Calculated properties

With RPBE, we obtain for ZrMnAl [Imma] (compare: structure) a bandgap computed using the RPBE functional of 0.00 eV. With RPBE, we obtain for TiW4C5 [P63/mmc] (compare: mixture) a bandgap computed using the RPBE functional of 0.00 eV. With RPBE, we obtain for Cs3LaF6 [Ia-3] (compare: mixture) a bandgap computed using the RPBE functional of 5.14 eV. Calculations on CuAsTe [Pnma] (compare: mixture) with RPBE yield a bandgap computed using the RPBE functional of 0.00 eV. Calculations on Zr9N11 [P2/m] (compare: mixture) with RPBE yield a bandgap computed using the RPBE functional of 0.00 eV. With RPBE, we obtain for CsCu5AuP2 [P4/mmm] (compare: mixture) a bandgap computed using the RPBE functional of 0.00 eV. Calculations on Sr16Hf15TeO48 [P1] (compare: mixture) with RPBE yield a bandgap computed using the RPBE functional of 2.94 eV. With RPBE, we obtain for Sc9Bi5O5 [P4/n] (compare: mixture) a bandgap computed using the RPBE functional of 0.00 eV. With RPBE, we obtain for Au [P63/mmc] (compare: elements) a bandgap computed using the RPBE functional of 0.00 eV. In experiments on Au (Fm-3m), the band gap is 0 eV (a metal, no gap). With RPBE, we obtain for ScCo2As [Fm-3m] (compare: mixture) a bandgap computed using the RPBE functional of 0.00 eV. With RPBE, we obtain for K2Hf4Zr2C3O6 [C2/m] (compare: mixture) a bandgap computed using the RPBE functional of 0.00 eV.